[DFT-r2SCAN] Hf2Ge (I4/mcm): formation energy from the elements = -0.72 eV/atom
[DFT-r2SCAN] Al2ZrO5 (Pbam): formation energy from the elements = -3.41 eV/atom
[DFT-r2SCAN] Ba2CuCoN2 (P21/c): formation energy from the elements = -0.53 eV/atom
[r2SCAN+rVV10] V3AlBi (R3m): formation energy from the elements = -0.16 eV/atom